DFT results

Calculations on γ-TiFeH2 (Cmmm) (NM calculation) with DFT-PBE yield a G of 76 GPa and a Young modulus of 202 GPa.
Calculations on tetragonal CuAuCdZn (P4/nmm) with DFT-r2SCAN yield a density ρ of 11.55 g cm⁻³, an E_coh of 2.58 eV per atom and a DOS at the Fermi level of 0.23 per eV per atom.
Calculations on orthorhombic BaVF4 (Cmc21) with DFT-r2SCAN yield a maximum on-site magnetic moment of 2.22 μ_B, a volume magnetization μ_0M of 0.00 T and an energetic preference for ferromagnetism over the lowest-lying alternative ordering of -11 meV per magnetic atom.
With DFT-HSE06, we obtain for rhombohedral TlScS2 (R3m) a calculated direct band gap of 2.81 eV, a density ρ of 5.57 g cm⁻³ and an energy above the convex hull of competing phases of 13 meV atom⁻¹.